| formula | case | functional | remark | result |
|---|---|---|---|---|
| normal Si-Si bond with an extra O atom near the interface of SiO2 on the (001) face of Si0.75Ge0.25 strained to Si | 1.6 angstroms inside the Si0.75Ge0.25 from interface 1 | HSE06 | one site in one model | integrated spin density in charge state 0 0.00 μ_B; shortest bond length of the O atom, to Si, charge state 0 1.640 Å; net atomic charge on the O atom from IAO population analysis, charge state 0 -0.91 e |
| N_O-H complex near the a-Al2O3/a-In3GaZn2O8 interface | 0.1 Å into the a-In3GaZn2O8 from interface 1 | HSE06 | one site in one model; the passivant doesn't stay bonded at the defect; its depth differs with its charge | integrated spin density in charge state +5 1 μ_B; max. Hirshfeld spin per atom (N, q = +5) 0.52 μ_B |
| O vacancy with Mg in place of Hf beside it near the interface of amorphous HfO2 on amorphous In2O3 | 0.6 Å into the a-In2O3 from interface 1 | HSE06 | one site in one model | integrated spin density in charge state -2 0.00 μ_B |
| a Mo vacancy near the interface of amorphous HfO2 on monolayer MoS2 | 3.1 Å into the monolayer MoS2 from interface 2, at a site bonded to 6 S | HSE06+D3(BJ) | one site in one model; the carrier is trapped on other atoms nearby | integrated spin density in charge state -3 1 μ_B; smallest S-S interatomic distance across the vacant site (charge state -3) 2.02 Å; max. Hirshfeld spin per atom (Mo, q = -3) 0.37 μ_B |
| O vacancy with 2 N in place of 2 O beside it near the interface of monoclinic HfO2(001) on amorphous SiO2 | m-HfO2 side of interface 1, defect-interface separation 0.2 Å | HSE06 | one site in one model; involves a charge at which two N have bonded as N2 or its anion; the defect moves or rebonds away from this site; its depth differs with its charge | integrated spin density in charge state +6 0.00 μ_B |
| one boron atom on suspended defect-free monolayer 1H-WSe2 | as landed | r²SCAN+rVV10 | bonds of the sheet break open | net spin moment 1 μ_B |
| lone F atom on free-standing graphene with a 90°-rotated C-C bond (Stone-Wales defect) | TS geometry for crossing the membrane | HSE06-D3(BJ) on r²SCAN+rVV10 geometries | bonds of the sheet break open | net spin moment 1 μ_B |
| O_i close to the Si(001)–HfO2 boundary | 7.8 Å into the Si from interface 2, the lower (001) face of Si against HfO2, bonded to 2 Si at charge 0 | HSE06 | one site in one model | integrated spin density in charge state 0 0.00 μ_B; shortest bond length of the O atom, to Si, charge state 0 1.612 Å; net atomic charge on the O atom from IAO population analysis, charge state 0 -0.92 e |
| H interstitial defect in the vicinity of the orthorhombic Hf0.5Zr0.5O2(100)/a-Al2O3 interface | depth of 5.4 Å in amorphous Al2O3 from interface 2, 1 O neighbor(s) in charge state +1, 2 Al neighbor(s) in charge state -1 | HSE06 | one site in one model | integrated spin density in charge state +1 0.00 μ_B; shortest bond length of the H atom, to O, charge state +1 0.991 Å; net atomic charge on the H atom from IAO population analysis, charge state +1 0.39 e |
| a Ga dangling bond (backed by three As) with Ge in place of the Ga near the interface of Al2O3 on In0.5Ga0.5As(110) | 0.8 Å into the In0.5Ga0.5As from interface 2, the lower (110) face of In0.5Ga0.5As against Al2O3 | HSE06 | one site in one model | integrated spin density in charge state +1 1 μ_B; shortest bond length of the Ge atom, to As, charge state +1 2.454 Å; net atomic charge on the Ge atom from IAO population analysis, charge state +1 0.17 e; max. Hirshfeld spin per atom (Ge, q = +1) 0.47 μ_B |
| C on Si's site with added F near the interface of SiO2 on the polar faces of 4H-SiC | 5.8 Å into the 4H-SiC from interface 1, the Si face, (0001), of 4H-SiC against SiO2 | HSE06 | one site in one model | integrated spin density in charge state +3 0.00 μ_B |
| an N vacancy with added 2 H near the interface of SiO2 on the polar faces of GaN | 1.3 Å into the GaN from interface 1, the Ga face, (0001), of GaN against SiO2 | HSE06 | one site in one model | integrated spin density in charge state 0 1 μ_B; max. Hirshfeld spin per atom (Ga, q = 0) 0.33 μ_B |
| C_i near the a-HfO2/a-InGaZn4O7 interface | depth 1.7 Å in amorphous InGaZn4O7 measured from interface 2, bonds to 3 O in the +4 charge state and to 2 O and 1 Zn in the +2 state | HSE06 | one site in one model | integrated spin density in charge state +2 0.00 μ_B; shortest bond length of the C atom, to O, charge state +2 1.240 Å; net atomic charge on the C atom from IAO population analysis, charge state +2 0.07 e |
| one H atom on free-standing monolayer h-BN with a six-atom hole (one ring) whose 6 rim atoms each carry one H | as landed | rev-vdW-DF2 on r²SCAN+rVV10 geometries | - | net spin moment 1 μ_B |
| a Si vacancy with added H near the interface of Si4O5N2 on Si(001) | 1.0 Å into the Si from interface 1 | HSE06 | one site in one model; the defect moves or rebonds away from this site | integrated spin density in charge state 0 1 μ_B; shortest bond length of the H atom, to Si, charge state 0 1.488 Å; net atomic charge on the H atom from IAO population analysis, charge state 0 -0.06 e; max. Hirshfeld spin per atom (Si, q = 0) 0.54 μ_B |
| N_O-F complex near the a-SiO2/a-InGaZnO4 interface | 3.0 Å into the a-InGaZnO4 from interface 1 | HSE06 | one site in one model; its depth differs with its charge | integrated spin density in charge state +3 1 μ_B; max. Hirshfeld spin per atom (N, q = +3) 0.57 μ_B |